First-principles data

* Ti₄MoRh₃ (P4/mmm): PET-OMat-S (machine-learned potential) shear modulus (Hill average) 32.92 GPa, Young's modulus (Hill average) 93.00 GPa, elastic constant C11 204.3 GPa, elastic constant C12 196.7 GPa, elastic constant C13 122.0 GPa, elastic constant C33 307.4 GPa
* Fe5Ni4Si3 (C2/m): SevenNet-0 (machine-learned potential) (remark: doubtful: it relaxed to a cell whose proportions differ from the given one's by over 8%) shear modulus (Hill average) 40.48 GPa, Young's modulus (Hill average) 113.5 GPa, Poisson's ratio (Hill average) 0.402, longitudinal speed of sound in a polycrystal 5.722 km/s, transverse speed of sound in a polycrystal 2.312 km/s, elastic Debye temperature 351.2 K
* OsGa₂ (Fddd): r²SCAN shear modulus (Hill average) 107.8 GPa, Young's modulus (Hill average) 274.9 GPa, Poisson's ratio (Hill average) 0.275, longitudinal speed of sound in a polycrystal 5.186 km/s, transverse speed of sound in a polycrystal 2.890 km/s
* NbAu₃Zn₂ (P4/mmm): PET-OMat-S (machine-learned potential) shear modulus (Hill average) 34.87 GPa, Young's modulus (Hill average) 95.81 GPa, elastic constant C11 167.7 GPa, elastic constant C12 99.92 GPa, elastic constant C13 117.3 GPa, elastic constant C33 136.9 GPa
* HfGeO₄ (I4̄m2): SevenNet-0 (machine-learned potential) shear modulus (Hill average) 53.80 GPa, Young's modulus (Hill average) 145.9 GPa, elastic constant C11 271.2 GPa, elastic constant C12 106.6 GPa, elastic constant C13 136.3 GPa, elastic constant C33 220.0 GPa
* CoNiAgCu (Pmm2): SevenNet-0 (machine-learned potential) shear modulus (Hill average) 33.26 GPa, Young's modulus (Hill average) 92.12 GPa, Poisson's ratio (Hill average) 0.385, longitudinal speed of sound in a polycrystal 4.380 km/s, transverse speed of sound in a polycrystal 1.894 km/s, elastic Debye temperature 271.3 K
* Cu₂C₃S₃ (P1̄): PET-OMAD-S (machine-learned potential) shear modulus (Hill average) 18.60 GPa, Young's modulus (Hill average) 48.93 GPa, Poisson's ratio (Hill average) 0.315, longitudinal speed of sound in a polycrystal 4.271 km/s, transverse speed of sound in a polycrystal 2.219 km/s, elastic Debye temperature 305.0 K
* Nb3Cr2 (P4/mmm): PET-OMat-S (machine-learned potential) shear modulus (Hill average) 32.18 GPa, Young's modulus (Hill average) 91.43 GPa, elastic constant C11 299.8 GPa, elastic constant C12 143.2 GPa, elastic constant C13 136.6 GPa, elastic constant C33 292.5 GPa
* Sc₂S₂Te (P3̄m1): PET-OMat-S (machine-learned potential) shear modulus (Hill average) 21.35 GPa, Young's modulus (Hill average) 57.82 GPa, elastic constant C11 91.91 GPa, elastic constant C12 57.18 GPa, elastic constant C13 50.70 GPa, elastic constant C33 94.99 GPa
* Cu4B4TeSSe6 (P1): PET-OMAD-S (machine-learned potential) shear modulus (Hill average) 48.56 GPa, Young's modulus (Hill average) 124.5 GPa, Poisson's ratio (Hill average) 0.282, longitudinal speed of sound in a polycrystal 5.256 km/s, transverse speed of sound in a polycrystal 2.896 km/s, elastic Debye temperature 376.0 K
* CdTeO₄ (Pmn2₁): MACE-MPA-0 (machine-learned potential) shear modulus (Hill average) 16.41 GPa, Young's modulus (Hill average) 43.44 GPa, Poisson's ratio (Hill average) 0.323, longitudinal speed of sound in a polycrystal 3.392 km/s, transverse speed of sound in a polycrystal 1.733 km/s, elastic Debye temperature 232.3 K
* BaMgAg₅P₂ (P4/mmm): MACE-MPA-0 (machine-learned potential) shear modulus (Hill average) 31.91 GPa, Young's modulus (Hill average) 82.56 GPa, elastic constant C11 106.6 GPa, elastic constant C12 45.21 GPa, elastic constant C13 49.08 GPa, elastic constant C33 100.7 GPa
* CrB₃ (R3̄m), lattice parameters set to MoB₃ values: r²SCAN shear modulus (Hill average) 140.2 GPa, Young's modulus (Hill average) 315.2 GPa, elastic constant C11 434.4 GPa, elastic constant C12 72.35 GPa, elastic constant C13 47.30 GPa, elastic constant C33 176.0 GPa
* Rb2GeSb2 (Ibam), on the lattice of Rb2SnSb2: GGA-PBEsol shear modulus (Hill average) 6.58 GPa, Young's modulus (Hill average) 16.46 GPa, Poisson's ratio (Hill average) 0.251, longitudinal speed of sound in a polycrystal 2.276 km/s, transverse speed of sound in a polycrystal 1.312 km/s
* AgGaS₂ (P4̄m2), lattice parameters set to AgGaSe₂ values: GGA-PBEsol shear modulus (Hill average) 22.22 GPa, Young's modulus (Hill average) 54.49 GPa, elastic constant C11 69.62 GPa, elastic constant C12 6.54 GPa, elastic constant C13 22.86 GPa, elastic constant C33 54.81 GPa; vs lab value: unstrained AgGaS2 (I-42d): shear modulus = 19 GPa, Young's modulus = 52 GPa
* Pd₅AuSn₃ (P6₃/mcm): PET-OMAD-S (machine-learned potential) shear modulus (Hill average) 31.87 GPa, Young's modulus (Hill average) 89.07 GPa, elastic constant C11 209.2 GPa, elastic constant C12 134.2 GPa, elastic constant C13 103.8 GPa, elastic constant C33 205.1 GPa
* MnRu₄Ge₃ (I4/mmm): MACE-MPA-0 (machine-learned potential) shear modulus (Hill average) 109.5 GPa, Young's modulus (Hill average) 286.7 GPa, Poisson's ratio (Hill average) 0.310, longitudinal speed of sound in a polycrystal 6.234 km/s, transverse speed of sound in a polycrystal 3.274 km/s, elastic Debye temperature 454.9 K
* Lu₃SnC (Pm3̄m): PET-OMat-S (machine-learned potential) shear modulus (Hill average) 68.06 GPa, Young's modulus (Hill average) 162.8 GPa, elastic constant C11 197.8 GPa, elastic constant C12 35.12 GPa, elastic constant C44 60.42 GPa, Poisson's ratio (Hill average) 0.196
* RuPd₄NiSi₃ (Amm2): MACE-MPA-0 (machine-learned potential) shear modulus (Hill average) 55.23 GPa, Young's modulus (Hill average) 150.6 GPa, Poisson's ratio (Hill average) 0.363, longitudinal speed of sound in a polycrystal 5.333 km/s, transverse speed of sound in a polycrystal 2.470 km/s, elastic Debye temperature 346.6 K
* ErNiGa₅ (P4/mmm): SevenNet-0 (machine-learned potential) shear modulus (Hill average) 24.16 GPa, Young's modulus (Hill average) 65.58 GPa, elastic constant C11 111.4 GPa, elastic constant C12 55.44 GPa, elastic constant C13 59.99 GPa, elastic constant C33 114.8 GPa
* ordered Zn₀.₆Hg₀.₄S₀.₂Te₀.₈ (R3m): Stillinger-Weber (force field) shear modulus (Hill average) 17.23 GPa, Young's modulus (Hill average) 46.51 GPa, elastic constant C11 71.33 GPa, elastic constant C12 39.85 GPa, elastic constant C13 39.40 GPa, elastic constant C33 86.94 GPa
* ordered HfSi₀.₅Ge₀.₅O₄ (I4̄m2): r²SCAN shear modulus (Hill average) 106.6 GPa, Young's modulus (Hill average) 277.6 GPa, elastic constant C11 427.4 GPa, elastic constant C12 83.90 GPa, elastic constant C13 154.1 GPa
* Sn₃SeTe₂ (P3̄m1): PET-OMAD-S (machine-learned potential) shear modulus (Hill average) 22.54 GPa, Young's modulus (Hill average) 58.20 GPa, Poisson's ratio (Hill average) 0.291, longitudinal speed of sound in a polycrystal 3.426 km/s, transverse speed of sound in a polycrystal 1.861 km/s, elastic Debye temperature 200.4 K
* Na₃CrH₆ (C2/m): GGA-PBEsol shear modulus (Hill average) 17.63 GPa, Young's modulus (Hill average) 44.99 GPa, largest spin moment on one atom 2.825 μB, Poisson's ratio (Hill average) 0.276, longitudinal speed of sound in a polycrystal 5.472 km/s, transverse speed of sound in a polycrystal 3.042 km/s
* CuRhAl₁₂ (R3̄): MACE-MPA-0 (machine-learned potential) shear modulus (Hill average) 24.95 GPa, Young's modulus (Hill average) 68.97 GPa, elastic constant C11 130.4 GPa, elastic constant C12 82.48 GPa, elastic constant C13 82.79 GPa, elastic constant C33 120.6 GPa
* Co4Ni3Al (P2/m): MACE-MPA-0 (machine-learned potential) shear modulus (Hill average) 94.07 GPa, Young's modulus (Hill average) 242.2 GPa, Poisson's ratio (Hill average) 0.287, longitudinal speed of sound in a polycrystal 6.217 km/s, transverse speed of sound in a polycrystal 3.397 km/s, elastic Debye temperature 504.5 K
* Hf₃Rh₂CoAl₃ (P6̄2m): SevenNet-0 (machine-learned potential) (remark: doubtful: it relaxed to a cell whose proportions differ from the given one's by over 8%) shear modulus (Hill average) 24.27 GPa, Young's modulus (Hill average) 69.05 GPa, elastic constant C11 185.5 GPa, elastic constant C12 148.8 GPa, elastic constant C13 137.3 GPa, elastic constant C33 146.4 GPa
* ZrRh6Al (P4/mmm): SevenNet-0 (machine-learned potential) shear modulus (Hill average) 41.76 GPa, Young's modulus (Hill average) 117.0 GPa, elastic constant C11 266.3 GPa, elastic constant C12 146.2 GPa, elastic constant C13 180.0 GPa, elastic constant C33 220.7 GPa
* ordered Hf₂CoAs₀.₇₅P₀.₂₅ (Cm): PET-OMat-S (machine-learned potential) shear modulus (Hill average) 74.70 GPa, Young's modulus (Hill average) 192.1 GPa, Poisson's ratio (Hill average) 0.286, longitudinal speed of sound in a polycrystal 4.614 km/s, transverse speed of sound in a polycrystal 2.527 km/s, elastic Debye temperature 326.1 K
* CoPd₂NiSi₄ (Pm): MACE-MPA-0 (machine-learned potential) shear modulus (Hill average) 65.77 GPa, Young's modulus (Hill average) 173.9 GPa, Poisson's ratio (Hill average) 0.322, longitudinal speed of sound in a polycrystal 6.022 km/s, transverse speed of sound in a polycrystal 3.087 km/s, elastic Debye temperature 434.3 K
* MgAl₂ZrO₆ (P3̄m1): rigid-ion Morse (force field) shear modulus (Hill average) 66.58 GPa, Young's modulus (Hill average) 179.0 GPa, elastic constant C11 291.4 GPa, elastic constant C12 129.3 GPa, elastic constant C13 173.5 GPa, elastic constant C33 204.5 GPa
* AgCd₂AlTe₄ (I4̄2m): PET-MAD-S 1.6+D3(BJ) (machine-learned potential) shear modulus (Hill average) 13.63 GPa, Young's modulus (Hill average) 37.07 GPa, elastic constant C11 54.83 GPa, elastic constant C12 38.98 GPa, elastic constant C13 38.67 GPa, elastic constant C33 53.39 GPa